## copper oxide Cu2O (space group Pn-3m), vacancy–chlorine complex (VO–ClO), in the q = -1 charge state
DFT (r2SCAN) results
remark: such values missed their lab check, which had only other elements
initial-state Cu 2p binding-energy shift from the perfect crystal (one atom 1.1 Å from the defect's centre): -0.55 eV
initial-state Cu 2p binding-energy shift from the perfect crystal (one atom 2.9 Å from the defect's centre): -0.60 eV
initial-state Cu 2p binding-energy shift from the perfect crystal (mean over 2 atoms 3.0 Å from the defect's centre, the lower in value of 2 sorts there): -0.61 eV
initial-state Cu 2p binding-energy shift from the perfect crystal (mean over 2 atoms 3.0 Å from the defect's centre, the higher in value of 2 sorts there): -0.20 eV
initial-state Cu 2p binding-energy shift from the perfect crystal (mean over 2 atoms 3.2 Å from the defect's centre, the lower in value of 2 sorts there): -0.95 eV
initial-state Cu 2p binding-energy shift from the perfect crystal (mean over 2 atoms 3.2 Å from the defect's centre, the higher in value of 2 sorts there): -0.32 eV